First-principles data

r²SCAN+D4+SOC predicts that Rb2SrCdAs2 (space group P-4m2) has a m_e* of 0.14 m_e. rVV10 gives C15H15N3O2 (space group P-1) (at 1 GPa) a m_e* of 3.20 m_e. hybrid DFT (HSE06) predicts that HgCdMg2Se4 (space group I-42m) has a m_e* of 0.15 m_e. rMS-RPBEl predicts that C17H10N5O8S4 (space group P-1) (remark: doubtful) has a m_e* of 6.75 m_e. DFT-PBEsol predicts that NaGaCl3Br (space group Cm) (-1.2% uniaxial strain along [010]) has a m_e* of 0.62 m_e. rev-vdW-DF2 predicts that C2N2Te2 (space group P212121) has a m_e* of 1.68 m_e. HSE06+D3(BJ) predicts that CH7Ga3O (space group P-1) (-3.6% biaxial strain in the (010) plane, other dimensions held) has a m_e* of 0.94 m_e. hybrid DFT (HSE06) gives AlInO3 (space group R3c) a m_e* of 0.31 m_e. optB88-vdW gives a sheet of MoWS3Te a m_e* of 0.47 m_e. DFT (r2SCAN) gives BeZnSiGeAs4 (space group C2) (C2 order) a m_e* of 0.37 m_e. hybrid DFT (HSE06) predicts that Ba3SiO (space group Imma) has a m_e* of 0.20 m_e. DFT (LDA) predicts that Ag4SiGeS6 (space group Cm) (at 2 GPa) has a m_e* of 0.21 m_e. DFT (LDA) gives Mg5SSeTe3 (space group R3m) a m_e* of 0.21 m_e. TASK gives SnLaO2Br (space group I4mm) a m_e* of 0.53 m_e. r²SCAN+D3(BJ) gives carbon dioxide (CO2) (space group P42/mnm) (at 8 GPa) a m_e* of 0.94 m_e. r²SCAN+D3(BJ) predicts that InPS (space group C2/m) has a m_e* of 0.26 m_e.